Calculated properties

With PBEsol, we obtain for hcp Ag (ε_[0001] = +1%, uniaxial) a density of states within about 0.2 eV of the Fermi level of 0.296 states/eV per atom.
Calculations on CrCo2CuO4 in C2/m, no. 12 (biaxially strained by -0.5% in the (001) plane) with LDA yield a density of states within about 0.2 eV of the Fermi level of 0.282 states/eV per atom, a spin polarisation near the Fermi level of 9.66 % and a largest spin moment on one atom of 3.364 μB.